Simulation summary

orthorhombic Mg2SrO3 [#71]
functional: PBEsol
static dielectric constant: 16.8

SrAl2C2 [P-3m1]
functional: PBEsol
remark: doubtful
static dielectric constant: 22.6